First-principles data

With PBEsol, we obtain for tetragonal SnGeSeTe (P4mm, No. 99) (under an applied pressure of 1.5 GPa) (remark: without LO-TO splitting) a maximum zone-center phonon frequency (no LO-TO splitting) of 165 cm^-1.

Calculations on rhombohedral FrInSe2 (R-3m, No. 166) with r2SCAN+D3(BJ)-ATM (remark: without LO-TO splitting) yield a maximum zone-center phonon frequency (no LO-TO splitting) of 182 cm^-1.